DFT results

Y2TeSeF2 (C2/m) by r²SCAN+D3(BJ)-ATM (remark: doubtful) → ⟨ε∞⟩ 5.813, direction-averaged n(0) 2.411